Simulation summary

[DFT (r2SCAN)] NiCu2Sn3 [P63/mcm]: volume = 18.0 Å³ per atom
[DFT (r2SCAN)] Ge1 Mn3 Sc2 [Ama2]: volume = 16.8 Å³ per atom
[DFT (r2SCAN)] Ba1 Cu2 La2 N3 [I4/mmm]: volume = 18.3 Å³ per atom
[DFT (r2SCAN)] Mo5InB5 [Cmmm]: crystallographic density D_x = 8.46 g/cm³, formation energy with respect to competing phases = 20 meV atom⁻¹, atomization energy per atom = 6.05 eV per atom, D(E_F) = 0.31 per eV per atom
[HSE06+D3] Cd1 F1 H1 O1 [P-3m1]: calculated energy gap = 4.01 eV
[hybrid DFT (HSE06)] Zr2N2Te [Pnma]: calculated E_g (direct) = 1.39 eV, calculated energy gap including spin-orbit interaction = 0.62 eV
[DFT (r2SCAN)] Ge1 N2 Y3 [P63/mmc]: net magnetization = 0.00 Bohr magnetons per atom
[r²SCAN+U] C1 Cu5 Ge5 O18 Pd1 [P1]: volume = 16.1 Å³ per atom
[DFT (r2SCAN)] Ag1 Pt2 Si1 [Pnma], treated as non-magnetic: volume = 15.7 Å³ per atom
[hybrid DFT (HSE06)] Ti2GaN [P63/mmc]: calculated energy gap = 0.00 eV
[DFT (r2SCAN)] LuB3C3 [P63/mcm]: E_f = -0.34 eV per atom
[DFT (r2SCAN)] Co1 Ge1 Ti1 [F-43m] (remark: the magnetic order is undecided): largest atomic magnetic moment = 0.46 μB, net magnetization = 0.26 T, Fermi-level spin polarization magnitude = 89 %, energy advantage of parallel spin alignment over the best alternative arrangement = 2 meV per magnetic atom
[DFT (r2SCAN)] Zr6Al4N3 [Cmcm]: volume = 15.7 Å³ per atom
[r²SCAN+rVV10] Al1 Be1 Cs1 Te3(001) slab [C2/c]: ionization potential = 4.34 eV
[r²SCAN+rVV10] Al1 As1 Ge2 O8 [C2/c]: volume = 8.9 Å³ per atom
[DFT (r2SCAN)] In1 K1 O2 [R-3m]: volume = 14.5 Å³ per atom